Compound, Space group, System, Method, Substitution energy [eV]
Hf6N7Zr, #12, "S_N center (site 3 of 4), 1/21 substitution", HSE06, 2.6